First-principles data

When a neutral Sb vacancy in Ga6PAs3Sb2 (space group C222) (24-atom cell) is calculated with hybrid DFT (HSE06) (remark: doubtful), the net spin moment of the cell is 0.500 μB and the largest spin moment on one atom is 0.089 μB.

When Ti2Rh3Cu (space group P-3m1) is calculated with DFT-PBEsol, the lowest optical phonon at the zone centre (negative if imaginary) is 72.93 cm⁻¹.

When a neutral S vacancy in a sheet of Ga2TeS (48-atom cell) is calculated with HISS (remark: doubtful), the ionization potential is 5.35 eV.

When the (110) surface of AgCuAu2Sn2 (space group Cmme) (8.0 Å film) is calculated with DFT-PBEsol, the work function is 4.56 eV.

When the (110) surface of MgRuRhSi (space group F-43m) (8.4 Å film) is calculated with r2SCAN+SOC (remark: doubtful), the density of states within about 0.2 eV of the Fermi level is 0.514 states/eV per atom.

When the (100) surface of BaBi5 (space group Immm) (7.6 Å film) is calculated with r2SCAN+SOC (remark: doubtful: the cell's symmetry or starting geometry may have kept it from a lower structure), the work function is 3.63 eV.

We ran DFT-PBEsol on the (100) surface of MoPd3 (space group I4/mmm) (3.8 Å film) and found that its surface energy is 2.26 J/m2.

When the neutral tin vacancy (10-fold site) in orthorhombic AgSn5 (space group Fmmm) (Ag-rich limit, 24-atom supercell) is calculated with hybrid DFT (HSE06) (remark: doubtful: it includes the strain energy of another functional's geometry), the formation energy is 0.36 eV.

We ran DFT (r2SCAN) on a neutral oxygen interstitial in orthorhombic FeBiO4 (space group Cmmm) (supercell size: 24 atoms) (remark: doubtful: the cells may be in different spin or electronic states, so their differences needn't come from the stated change) and found that its net spin moment of the cell is 15.15 μB.

When Co5NiCu10 (space group Amm2) is calculated with DFT-PBEsol, the volume is 11.0 Å³/atom.

When a gallium-on-tin substitution (site 1 of 3) in orthorhombic PdSn5 (space group Fmmm) (1-in-20 replacement) is calculated with PBEsol+DMFT, the largest lasting moment of a d shell in the paramagnet is 0.000 μB and the largest instantaneous moment of a d shell is 0.714 μB.

We ran DFT (r2SCAN) on the neutral arsenic vacancy in orthorhombic Ga4PAs2Sb (space group Amm2) (supercell size: 32 atoms) and found that its mean outward shift of the defect site's first shell of neighbours is -0.197 Å and its largest shift of a host atom is 1.035 Å.